Calculated properties

- Ag(111) (clean surface), ordered monolayer of the thiol C11H22S (R-SH → RS* + ½ H2, R = undec-10-enyl), Γ = 5.56 molecules nm⁻², 2/cell: optB88-vdW on rev-vdW-DF2 geometries (remark: not checked against measurements; noisy by about 0.05 eV) work function of the uncoated surface 4.79 eV
- Ir(111) (clean surface), ordered monolayer of the carboxylic acid C3H6O2 (R-COOH → RCOO* + ½ H2, R = ethyl), Γ = 3.93 molecules nm⁻², 1/cell: BEEF-vdW on rev-vdW-DF2 geometries (remark: not checked against measurements) work function of the uncoated surface 5.71 eV